Calculated properties

r2SCAN run on Al2B2Mn5 (No. 64) finished: ρ = 5.67 g/cm3, formation energy ΔE_cp relative to the most competing phases = 108 meV per atom, cohesive energy = 4.22 eV atom⁻¹, density of states at the Fermi energy = 0.38 per eV per atom
r2SCAN run on KB3C3N2 (P-6m2) finished: ρ = 1.56 g/cm3, cohesive energy = 6.38 eV atom⁻¹, density of states at the Fermi energy = 0.147 per eV per atom
r2SCAN run on BeCu2Pt6 (No. 162) finished: ρ = 17.33 g/cm3, formation energy ΔE_cp relative to the most competing phases = 86 meV per atom, cohesive energy = 5.29 eV atom⁻¹, density of states at the Fermi energy = 0.67 per eV per atom
r2SCAN run on Ni2Si3Zr3 (No. 189) finished: ρ = 6.04 g/cm3, formation energy ΔE_cp relative to the most competing phases = 241 meV per atom, cohesive energy = 5.76 eV atom⁻¹, density of states at the Fermi energy = 0.63 per eV per atom
PBEsol run on AgB3BaO6 (No. 20) finished: ρ = 4.40 g/cm3, formation energy ΔE_cp relative to the most competing phases = 107 meV per atom
r2SCAN run on α-O7Si2Y2 finished: ρ = 4.37 g/cm3, formation energy ΔE_cp relative to the most competing phases = 7 meV per atom, cohesive energy = 6.90 eV atom⁻¹ [measured: density = 4.18 g/cm³ (α, theoretical (X-ray) density)]
r2SCAN run on Mn2Fe2GeAs (Pmma) finished: ρ = 7.08 g/cm3, formation energy ΔE_cp relative to the most competing phases = 24 meV per atom, cohesive energy = 3.98 eV atom⁻¹, density of states at the Fermi energy = 0.33 per eV per atom
r2SCAN run on C2HfLu (No. 166) finished: ρ = 11.63 g/cm3, formation energy ΔE_cp relative to the most competing phases = 118 meV per atom, cohesive energy = 7.16 eV atom⁻¹, density of states at the Fermi energy = 0.43 per eV per atom
r2SCAN run on ThNi2P2 (P4/nmm) finished: ρ = 9.04 g/cm3, formation energy ΔE_cp relative to the most competing phases = 44 meV per atom, cohesive energy = 5.48 eV atom⁻¹, density of states at the Fermi energy = 0.43 per eV per atom
r2SCAN run on C2HfO6 (No. 14) finished: ρ = 4.31 g/cm3, formation energy ΔE_cp relative to the most competing phases = 13 meV per atom, cohesive energy = 6.46 eV atom⁻¹
r2SCAN+D4 run on MoS4Sb3Ta (No. 2) finished: ρ = 6.16 g/cm3, formation energy ΔE_cp relative to the most competing phases = 54 meV per atom, density of states at the Fermi energy = 0.28 per eV per atom
r2SCAN run on P4Si2W (No. 160) finished: ρ = 4.51 g/cm3, formation energy ΔE_cp relative to the most competing phases = -20 meV per atom, cohesive energy = 4.71 eV atom⁻¹
r2SCAN run on Ga2N2Ti3 (No. 164) finished: ρ = 5.78 g/cm3, formation energy ΔE_cp relative to the most competing phases = 34 meV per atom, cohesive energy = 5.49 eV atom⁻¹, density of states at the Fermi energy = 0.38 per eV per atom
r2SCAN run on MnSi2 (C2/m) finished: ρ = 5.21 g/cm3, formation energy ΔE_cp relative to the most competing phases = 9 meV per atom, cohesive energy = 4.42 eV atom⁻¹ [measured: MnSi2 (tetragonal): density = 5.24 g/cm³]
r2SCAN run on CdInN3Ni9Sn (No. 38) finished: ρ = 8.98 g/cm3, formation energy ΔE_cp relative to the most competing phases = 12 meV per atom, cohesive energy = 4.30 eV atom⁻¹, density of states at the Fermi energy = 0.33 per eV per atom
r2SCAN+rVV10 run on Ac2SiF2 (P-3m1) finished: ρ = 6.96 g/cm3, formation energy ΔE_cp relative to the most competing phases = 103 meV per atom, cohesive energy = 5.51 eV atom⁻¹
r2SCAN run on IrPt2Ti (No. 123) finished: ρ = 17.76 g/cm3, formation energy ΔE_cp relative to the most competing phases = 18 meV per atom, cohesive energy = 6.65 eV atom⁻¹, density of states at the Fermi energy = 0.58 per eV per atom
r2SCAN+rVV10 run on Cs6Zn2O5 (Cm) finished: ρ = 5.17 g/cm3, formation energy ΔE_cp relative to the most competing phases = 14 meV per atom, cohesive energy = 3.15 eV atom⁻¹
r2SCAN run on AcGe2 (Cmmm) finished: ρ = 7.82 g/cm3, formation energy ΔE_cp relative to the most competing phases = 45 meV per atom, cohesive energy = 4.43 eV atom⁻¹, density of states at the Fermi energy = 0.50 per eV per atom
r2SCAN run on SrHfF6 (Fm-3m) finished: ρ = 3.66 g/cm3, formation energy ΔE_cp relative to the most competing phases = 51 meV per atom, cohesive energy = 5.81 eV atom⁻¹
r2SCAN run on RhRuScTe2Zr (No. 11) finished: ρ = 8.66 g/cm3, formation energy ΔE_cp relative to the most competing phases = 250 meV per atom, cohesive energy = 5.10 eV atom⁻¹, density of states at the Fermi energy = 0.09 per eV per atom
r2SCAN+rVV10 run on AuCs (No. 225) finished: ρ = 6.04 g/cm3, cohesive energy = 2.51 eV atom⁻¹ [measured: AuCs (CsCl type, Pm-3m): density = 7.065 g/cm³]
r2SCAN run on AsGdO4 (No. 14) finished: ρ = 6.44 g/cm3, formation energy ΔE_cp relative to the most competing phases = 35 meV per atom, cohesive energy = 5.58 eV atom⁻¹
r2SCAN run on Mg4Hf12N16H (Cm), no spin finished: ρ = 11.21 g/cm3, cohesive energy = 6.61 eV atom⁻¹, density of states at the Fermi energy = 0.166 per eV per atom
r2SCAN run on Fe6Al7 (R-3m) finished: ρ = 5.07 g/cm3, formation energy ΔE_cp relative to the most competing phases = 31 meV per atom, cohesive energy = 4.30 eV atom⁻¹, density of states at the Fermi energy = 0.30 per eV per atom
rev-vdW-DF2 run on Rb2S3Y2 (No. 166) finished: ρ = 3.54 g/cm3, formation energy ΔE_cp relative to the most competing phases = 38 meV per atom, density of states at the Fermi energy = 0.33 per eV per atom
r2SCAN+rVV10 run on Cs2PtGe2 (P-1) finished: ρ = 6.31 g/cm3, formation energy ΔE_cp relative to the most competing phases = 108 meV per atom, cohesive energy = 3.44 eV atom⁻¹, density of states at the Fermi energy = 0.56 per eV per atom
r2SCAN+U+rVV10 run on O24P6Ti3W (No. 146) finished: ρ = 3.31 g/cm3, formation energy ΔE_cp relative to the most competing phases = 7 meV per atom
r2SCAN+rVV10 run on Ba12CsO12 (No. 69) finished: ρ = 5.01 g/cm3, formation energy ΔE_cp relative to the most competing phases = 92 meV per atom, cohesive energy = 5.09 eV atom⁻¹, density of states at the Fermi energy = 0.06 per eV per atom
r2SCAN run on NiAs-type MgTe (No. 194) finished: ρ = 4.80 g/cm3, formation energy ΔE_cp relative to the most competing phases = 61 meV per atom, cohesive energy = 2.99 eV atom⁻¹ [measured: MgTe (phase not stated): cohesive energy = 571 kJ/mol (heats of formation); MgTe (wurtzite, P63mc): density = 3.85 g/cm³]
r2SCAN+rVV10 run on AgKS3Te (No. 14) finished: ρ = 3.96 g/cm3, formation energy ΔE_cp relative to the most competing phases = -10 meV per atom, cohesive energy = 3.13 eV atom⁻¹
r2SCAN run on ReB2-type B2Mn finished: ρ = 5.51 g/cm3, formation energy ΔE_cp relative to the most competing phases = 109 meV per atom, cohesive energy = 5.41 eV atom⁻¹, density of states at the Fermi energy = 0.23 per eV per atom [measured: B2Mn (P6/mmm): density = 5.344 g/cm³ (X-ray)]